First-principles data

| formula | space group | system | functional | La–Se nearest-neighbour bond length for charge +1 [angstrom] | displacement of La from the lattice site in charge state +1 [angstrom] |
|---|---|---|---|---|---|
| MgZn7Se8 | F-43m, No. 216 | substitutional lanthanum on the zinc site (La(Zn)), ordered alloy, Wyckoff position 4b, coordinated by 4 Se at an average distance of 2.47 Å | r2SCAN meta-GGA | 2.82 | 0.70 |